Calculated properties

1. Sr2CuAsO6 (Fm-3m), V_Cu^0, 40-atom supercell, elemental reference states: SevenNet-0 (machine-learned potential) formation energy 2.8 eV
2. TiNb3C2N2 (P-6m2): r2SCAN D(E) averaged from about 0.4 eV below to about 0.4 eV above EF 0.410 states/eV per atom
3. HfWO5 (Pmc21): PBEsol ΔHf -2.5 eV/atom
4. Rh2CoNiTi4 (P4/mmm): PBEsol atomic volume 14 Å3/atom